[r2SCANh] ordered ScTe0.5Se1.5 (#1), -4.5% biaxial strain in the (010) plane, other dimensions held: computed min. direct gap = 1.063 eV
[HISS] calcium telluride (CaTe) (#216), at 1.5 GPa: computed min. direct gap = 4.287 eV
[HSE06] ordered In0.4Ga0.6P0.8Sb0.2 (#160): computed min. direct gap = 0.359 eV, directionally averaged hole effective mass (harmonic mean) = 0.187 m_0
[PBEsol] Ag3TaSe2Te2 (#35): computed min. direct gap = 1.767 eV
[mTASK] HfSn2Se5Te (Cm), on the lattice of HfPt2Se5Te: computed min. direct gap = 0.812 eV
[HSE06] rucklidgeite (PbBi2Te4): computed min. direct gap = 1.000 eV
[B3LYP] rubidium potassium oxide (RbKO) (#131): computed min. direct gap = 3.214 eV
[LDA] SbNO (#24): computed min. direct gap = 1.399 eV
[r²SCAN] BeCdSe2 (Cm), -0.75% biaxial strain in the (010) plane: computed min. direct gap = 2.124 eV
[r2SCANh] ordered Zn0.25Hg0.75Te0.25Se0.75 (#8): computed min. direct gap = 0.357 eV
[M05-2X] AlHI (#71): computed min. direct gap = 3.594 eV
[HSE06] calcium mercury fluoride (Ca2HgF6) (#71), +1.2% biaxial strain in the (001) plane: computed min. direct gap = 5.132 eV
[evGW@r2SCAN] copper mercury scandium selenide (CuHg2ScSe4) (#82): computed min. direct gap = 1.193 eV
[SOGGA11-X] silver gold chloride (AgAuCl4) (#15), -2% biaxial strain in the (001) plane: computed min. direct gap = 3.763 eV
[HSE06] GaAl3P3Sb (P3m1): computed min. direct gap = 0.584 eV, directionally averaged hole effective mass (harmonic mean) = 0.273 m_0, G_VRH = 44.73 GPa, isotropic Young's modulus in the Voigt–Reuss–Hill (VRH) scheme = 112.6 GPa, elastic stiffness constant C11 = 141.9 GPa, elastic stiffness constant C12 = 48.77 GPa
[evGW@r2SCAN] Ga6Se5S (#156), at 3 GPa: computed min. direct gap = 2.367 eV